{"compound": "amorphous In-Ga mixed oxide with a molar In-to-Ga ratio of 1:1", "system": "Ga atom (bonded to 4 O; 3.00 Å from the defect) at interstitial H (charge +1; as a hydroxyl; nearest metals Ga at 2.4 Å, In at 2.7 Å, Ga at 3.0 Å, Ga at 3.0 Å and In at 3.1 Å)", "method": "DFT-r2SCAN", "remark": "such values missed their lab check; a learned potential made the glass", "nuclear quadrupole coupling constant C_Q of ⁷¹Ga [MHz]": 19.2, "quadrupolar asymmetry parameter ηQ": 0.58}
{"compound": "In-Ga-Zn oxide (amorphous, 1:3:2 metal atomic ratio)", "system": "O atom (bonded to 2 In and 2 Ga; 2.39 Å from the defect) at an O vacancy (charge 0; the missing O was bonded to 1 In, 1 Ga and 2 Zn; nearest metals Ga at 1.5 Å, Zn at 1.5 Å, Zn at 2.3 Å, In at 2.7 Å and Ga at 3.4 Å)", "method": "HSE06 on r²SCAN geometries", "remark": "such values missed their lab check; a learned potential made the glass", "NQCC C_Q for ¹⁷O [MHz]": 2.04}
{"compound": "gas-phase DEA channel Fe(CO)3(NH3) + e⁻ → Fe(CO)2(NH3)⁻ + CO", "method": "ωB97M-V//ωB97X-D3(BJ)", "remark": "not checked against measurements; a ground state's spin is unsure; spin-contaminated", "reaction threshold energy from thermochemistry at 0 K [eV]": 1.16}
{"compound": "InGaZnO4 in the amorphous state", "system": "O atom (neighbours Ga at 1.84 Å (which has 4 O), In at 2.12 Å (5 O), In at 2.16 Å (5 O); 3.27 Å from the defect) at an O vacancy holding one H (charge -1; as H on metal; the missing O was bonded to 3 In and 1 Ga; nearest metals Ga at 1.5 Å, Zn at 1.9 Å, Ga at 2.2 Å, Zn at 3.2 Å and Ga at 3.3 Å)", "method": "r²SCAN ΔSCF", "remark": "not checked against measurements; a learned potential made the glass; metals trap two of the electrons, and in HSE06 such forms are almost never as stable as charge +1; without the cell's charged background, about 0.2 eV higher per unit of positive charge", "O 1s XPS binding energy shift vs. the mean over O atoms in the defect-free film [eV]": -0.08}
{"compound": "interstitial N in a stack of amorphous HfO2 and amorphous SiO2 between TiN(001) electrodes with 1.7 more O per nm²", "system": "2.1 Å from the electrode's outer plane at interface 1 (with the amorphous HfO2), 8.6×10¹³ per cm²", "method": "DFT-r2SCAN", "remark": "one site in one model; the defect moves or rebonds away from this site; includes a wider rearrangement of the stack; not checked against measurements", "formation energy at the metal gate Fermi level, chemical potential from N2 molecules [eV]": -1.44}
{"compound": "C substituting for N in free-standing single-layer h-BN", "method": "r²SCAN+rVV10+SOC", "remark": "such values missed their lab check", "E(+1/0) - E_VBM [eV]": -0.65, "CTL (+1/0) w.r.t. vacuum [eV]": -6.69, "E(0/−1) - E_VBM [eV]": 2.56, "CTL (0/-1) w.r.t. vacuum [eV]": -3.49}
{"compound": "AlN(0001) with 75% NH2 and 25% NH3 on the top-layer Al sites", "system": "Cl atom (bonded to B; accepting 2 H bonds from N; one of 3 alike) of intact adsorbed BCl3, at a coverage of 1.00/nm²", "method": "HSE06 ΔSCF on r²SCAN+rVV10 geometries", "remark": "not checked against measurements; the slab has an unscreened polarization field", "Cl 2p3/2 core-electron binding energy shift (ΔCEBE) relative to Cl bound to B in an isolated BCl3 molecule [eV]": -3.91}
{"compound": "gaseous C6H5Cl⁺", "system": "doublet, cation of: chlorobenzene", "method": "ωB97X-D3(BJ)", "lowest integrated Hirshfeld spin density on a single CH group": 0.02, "Hirshfeld spin pop. per CH group (max)": 0.32}
{"compound": "reaction AlH(Cp)* → Al(Cp)* + H* on Al/Co-terminated CoAl(110)", "method": "harmonic transition-state theory on RPBE//rev-vdW-DF2", "log10 k_fwd (s⁻¹) at 200 °C": 12.8, "log10 k_fwd (s⁻¹) at 300 °C": 12.8, "log10 k_fwd (s⁻¹) at 400 °C": 12.9, "base-10 logarithm of the per-site reverse rate constant in s⁻¹ at 300 °C and unit coverages": 1.0}
{"compound": "gaseous AlCl2(OtBu)", "system": "name: (tert-butoxo)dichloroaluminium", "method": "ωB97M-V without VV10//ωB97X-D3(BJ)", "dipole moment [D]": 2.29}
{"compound": "hydroxylated monoclinic ZrO2(-111), with 4.5 bridging OH per nm²", "system": "reaction O-H* + butanal → O-(butanal·H)*, 1.33 nm² cell", "method": "optB88-vdW//r²SCAN+rVV10", "remark": "not checked against measurements", "reaction energy before product desorption, relative to the separated reactants [eV]": -0.55}
{"compound": "amorphous Al2O3 on amorphous InGaZn4O7", "system": "O atom (bonded to 1 Si at 1.65 Å and 2 Zn at 2.05 to 2.09 Å; bonded to the added Si; 1.5 Å into the amorphous InGaZn4O7 from the interface) at Si on Zn's site with added H (charge +3; 2.3 Å into the amorphous InGaZn4O7 from the interface) in a stack", "method": "HSE06 ΔSCF", "remark": "atoms' shifts narrowly missed their lab check; one small model of the interface; includes a wider rearrangement of the stack", "O 1s binding energy shift with respect to the same atom without the defect [eV]": 2.10}
{"compound": "(101)-oriented α-cristobalite SiO2 with 4.9 single surface silanol groups per square nanometer", "system": "etch step (*O)2TiF2 + HF(g) + H2O(g) → (*O)TiF3 + *OH + H2O(g) (HF breaking the Ti-O back bond, with H2O as the proton's relay; once the site has reacted with 1 HF; Ti in place of the reacting Si atom; the site also has a dative bond to *OH), 1.63 nm² surface cell", "method": "RPBE//r²SCAN+rVV10", "remark": "not checked against measurements", "energy of co-adsorption of both molecules prior to reaction (exothermic negative) [eV]": -0.47, "reaction energy ΔEr (free reactants → free products) [eV]": -0.12, "relative energy of the adsorbed product state (separated reactants = 0) [eV]": -0.35, "energy required to desorb the volatile reaction product [eV]": 0.23}
{"compound": "loss of one H atom from adsorbed Mo(OH)Cl4 to the Mo(321) surface, leaving MoOCl4* and H*", "method": "r²SCAN+rVV10//rev-vdW-DF2", "remark": "the same calculation in rev-vdW-DF2 missed its lab check", "barrier height from the adsorbed reactant to the transition state [eV]": 0.92}
{"compound": "O vacancy near the interface of SiO2 on the polar faces of GaN", "system": "5.8 Å deep in a-SiO2 on Ga-face GaN (0001), interface 1, 2 Si neighbours", "method": "DFT-HSE06", "remark": "one site in one model", "total spin magnetization in charge state +2 [μB]": 0.00, "shortest Si–Si internuclear distance across the vacancy with defect charge q = +2 [Å]": 5.90}
{"compound": "(La, Al) co-substituted perovskite SrTiO3 (4 La on Sr sites and 4 Al on Ti sites per 8 formula units)", "system": "one quasi-random cell, stress-free, space group Cc, pseudocubic axes a ≤ b ≤ c, single domain at 0 K and fixed strain", "method": "DFT (LDA)", "remark": "the same calculation in r2SCAN+rVV10 missed its lab check; omits the quantum motion that keeps real SrTiO3 non-polar", "smallest principal value of the zero-frequency dielectric tensor": 36.7, "middle principal value of the diagonalised static permittivity tensor": 38.6, "largest eigenvalue of the static dielectric tensor": 47.5}